Simulation summary

Zn4TeSe3 (P-43m, no. 215), at 300 K; r2SCAN+rVV10; κL 14 W/(m K); lattice thermal conductivity κ_pure of isotopically pure material 14 W/(m K); lattice thermal conductivity including grain-boundary scattering (100 nm grains) 6.3 W/(m K); thermal diffusivity due to phonons 8.4 mm²/s; constant-volume volumetric heat capacity ρc_v 1.66 MJ/(m³ K); heat-capacity-weighted anharmonic linewidth (% of frequency) 1.1
AgIn3Sn2S8 (R3m); HSE06; high-frequency dielectric constant ε∞ 8.23; real part of the refractive index 2.87; Δn 0.336; normal-incidence reflectance below the band gap 0.233; clamped-ion polarisability 56.3 Å³ per formula unit
PbCuP2O7 (P21/c, no. 14), at 600 K; r²SCAN; κL 1.0 W/(m K); lattice thermal conductivity κ_pure of isotopically pure material 1.0 W/(m K); lattice thermal conductivity including grain-boundary scattering (100 nm grains) 0.96 W/(m K); thermal diffusivity due to phonons 0.35 mm²/s; constant-volume volumetric heat capacity ρc_v 2.84 MJ/(m³ K); heat-capacity-weighted anharmonic linewidth (% of frequency) 6.3
CaBiCuS3 (P21/m, no. 11); HSE06+SOC; conductivity-to-relaxation-time ratio (undoped, most conductive direction, 600 K) 0.00023 ×10¹⁸ per Ω m s; conductivity-to-relaxation-time ratio (undoped, most conductive direction, 900 K) 0.016 ×10¹⁸ per Ω m s; undoped σ/τ along the second-best conducting axis at 600 K 4.6e-05 ×10¹⁸ per Ω m s; undoped σ/τ along the second-best conducting axis at 900 K 0.0031 ×10¹⁸ per Ω m s; relaxation-time-normalized conductivity at 600 K (undoped, third-highest principal value) 5.3e-06 ×10¹⁸ per Ω m s; relaxation-time-normalized conductivity at 900 K (undoped, third-highest principal value) 0.00046 ×10¹⁸ per Ω m s
Ca3Al2O6 (I4/mmm, no. 139), at 300 K; r²SCAN; percentage ratio of third-order to harmonic forces under classical thermal sampling 13; four-phonon share of heat-carrying phonon scattering in per cent 14; percentage of κ_lat carried by phonon coherences 11
cubic perovskite CsSnBr3; r2SCAN+rVV10 (remark: without LO-TO splitting); maximum zone-center phonon frequency (no LO-TO splitting) 58 cm-1
cubic BaZrO3, p-type carriers; HSE06+SOC; absolute Seebeck coefficient S(T = 900 K) at doping level N = 1e+18 cm⁻³ 852 μV K⁻¹; absolute Seebeck coefficient S(T = 900 K) at doping level N = 1e+19 cm⁻³ 654 μV K⁻¹; absolute Seebeck coefficient S(T = 900 K) at doping level N = 1e+20 cm⁻³ 455 μV K⁻¹; absolute Seebeck coefficient S(T = 900 K) at doping level N = 1e+21 cm⁻³ 258 μV K⁻¹
NiAs-type NiBi (P63/mmc, no. 194); r²SCAN; square root of the per-axis mean-square displacement (MSD) of Ni at 0 K 0.047 Å; square root of the per-axis mean-square displacement (MSD) of Bi at 0 K 0.033 Å
MgIn2Te4 (R-3m, no. 166), at 300 K; r2SCAN+rVV10; median group speed of heat-carrying modes in the direction of best heat conduction 1.2 km/s; median lifetime of heat-carrying phonons along the direction of highest thermal conductivity 22 ps
MoO2 (R3m, no. 160), at 300 K; r2SCAN+U+rVV10; 50% quantile of the κL-weighted phonon frequency distribution 115 cm-1; 90% quantile of the κL-weighted phonon frequency distribution 272 cm-1
YMgO(BO3) (Pnma, no. 62); r²SCAN; electron–LO-phonon coupling constant αe 3.49; polaron binding energy for electrons 193 meV; m*_pol (electron) 1.4 m_e; hole Fröhlich coupling constant 7.05; average ħω_LO 52 meV
Na3Cd2SbO6 (C2/m, no. 12); r²SCAN; specific heat at constant volume at 298 K 0.484 J/g·K